Computed values

Crystal & Space group & System & Functional & Remark & Result & lab value \\
\hline
ZrCoNiSi2 & I-4m2, no. 119 & +2% uniaxial strain along [001] & AM05 & - & theoretical band gap 0.00 eV & - \\
Ra2YMoO6 & Fm-3m, no. 225 & -0.75% biaxial strain in the (001) plane & r²SCAN & without LO-TO splitting & top optical phonon 763 cm⁻¹ & - \\
Mg2Zn5S7 & R3m, no. 160 & - & PBEsol & - & elastic Debye temperature 340.5 K & - \\
GeS2 & Pna21 & - & PBEsol & - & theoretical band gap 2.19 eV & GeS2 (amorphous): optical gap 3.07 eV (298 K, Tauc gap) \\
Mg2NbO3 & C2/m, no. 12 & - & HSE06 & - & energy of formation -2.15 eV per atom & - \\
Sn2Si3C4Ge & I-4m2 & - & TM & - & volume 14.1 Å³ per atom & - \\
L12 ScRh3 & - & - & rVV10 & - & density of states within about 0.2 eV of the Fermi level 0.955 states/eV per atom; mean Fermi velocity 3.864 10⁵ m/s & - \\
CoWMo6 & C2/m, no. 12 & - & EAM (force field) & not the ground state; doubtful: the cell and its end members may not have kept one structure & energy of mixing from WMo3 and CoMo3 in the Immm structure 16.45 meV/atom & - \\
YCu2Ge2 & I4/mmm, no. 139 & - & PBEsol & - & volume 16.3 Å³ per atom & - \\
Co2AuCu & P4/mmm, no. 123 & - & r²SCAN & - & volume 12.9 Å³ per atom & - \\
Sr3S2Se & P-3m1 & - & PET-OMat-S (machine-learned potential) & - & elastic constant C44 35.90 GPa; Poisson's ratio (Hill average) 0.226; longitudinal speed of sound in a polycrystal 4.677 km/s; transverse speed of sound in a polycrystal 2.784 km/s; elastic Debye temperature 298.7 K & - \\
Ga2BP3 & I-4m2, no. 119 & - & PET-OMAD-S (machine-learned potential) & - & energy of formation -0.24 eV per atom & - \\